Computed values

Calculations on a substitutional Ti impurity in Si (-1 charge state, electron spin 1/2, approximately tetragonal (D2d) center) with r2SCAN on HSE06 geometries (remark: sensitive to the k-mesh) yield an integrated spin density summed over all Si sites of 0.41 electrons and an integrated spin density summed over all Ti sites of 0.59 electrons.
With r²SCAN, we obtain for an In atom (neighbours O at 2.13, 2.17, 2.18, 2.19 and 2.24 Å; nearest metal Zn at 3.06 Å; 4.44 Å from the defect) at an O vacancy (charge +1; the missing O was bonded to 1 In and 3 Zn; nearest metals In at 1.9 Å, Zn at 2.0 Å, Zn at 2.1 Å, Zn at 2.3 Å and Zn at 3.4 Å) in non-crystalline In-Zn oxide of metal composition In:Zn = 1:3 (remark: a learned potential made the glass; it may ionize in a larger cell; this form is never the stable one in HSE06) an atomic s spin population ρs in the PAW sphere of 0.003 electrons, a p-projected spin density integrated over the atomic PAW sphere of 0.001 electrons and a d contribution to the atomic spin moment inside the PAW sphere of 0.000 electrons.
With ωB97X-D3(BJ), we obtain for gaseous Ge(OH)(acac)⁻ (doublet, anion of: (acetylacetonato)(hydroxo)germanium) a Hirshfeld charge of the germanium atom of 0.16 e, a hydroxo ligand Hirshfeld charge q(OH) of -0.30 e, a total Hirshfeld charge of the acac fragment of -0.86 e, a Hirshfeld spin density on Ge of 0.03, a spin population (Hirshfeld) of the hydroxido ligand of 0.01 and a Hirshfeld spin population on the acetylacetonato ligand of 0.96.
With transition-state theory on r2SCAN+rVV10, we obtain for tetrakis(dimethylamido)hafnium adsorbed on a full inhibitor layer of CF3COOH (bound by CF3COOH + NH2* → C2O2F3* + NH3; 3.4 per nm²) on amorphous Si3N4, surface groups: 4.3 NH2/nm² + 4.3 NH/nm² (at a gas pressure of 10 Pa, in a 1.16 nm² simulation cell) (remark: not checked against measurements; one patch of a glass that a learned potential made; the slab has a lower form; with estimated vibrations) a log10 θeq of the intact molecule at 250 °C, neglecting reactions of -7.7.
With rev-vdW-DF2, we obtain for H-adatom-decorated Ta_W in isolated 1L 2H-WSe2 a q at EF = E_VBM + Eg/2 of 0.00 e.
Calculations on the gas-phase reaction HCl + Si(CH3)(OSiH3)3 → CH4 + SiCl(OSiH3)3 (second reactant: a molecular model of a methyl; surface modeled: a low-k organosilicate) with transition-state theory with Eckart tunneling on ωB97M-V//ωB97X-D3(BJ) (remark: not checked against measurements) yield a log10 of the high-pressure-limit rate constant (cm³ molecule⁻¹ s⁻¹) at 100 °C of -36.2, a log10 of the high-pressure-limit rate constant (cm³ molecule⁻¹ s⁻¹) at 200 °C of -31.4, a log10 of the high-pressure-limit rate constant (cm³ molecule⁻¹ s⁻¹) at 300 °C of -28.3 and a log10 of the high-pressure-limit rate constant (cm³ molecule⁻¹ s⁻¹) at 400 °C of -26.0.
Calculations on gaseous Se(NMe2)(OH)⁻ (doublet, anion of: (dimethylamido)(hydroxo)selenium) with ωB97X-D3(BJ) yield a Se–N distance of 1.974 angstrom, a Se–O distance of 2.096 angstrom and an angle N-Se-O of 153 degrees.
Calculations on an O atom (bonded to 2 In and 2 Ga; 3.58 Å from the defect) at interstitial H (charge +1; as a hydroxyl; nearest metals Zn at 2.3 Å, In at 2.6 Å, Ga at 2.6 Å, Zn at 2.7 Å and In at 3.0 Å) in amorphous InGaZnO4 (cooled at 270 K/ps) with LAK on r2SCAN geometries (remark: such values missed their lab check; a learned potential made the glass) yield a C_Q(¹⁷O) of 4.22 MHz.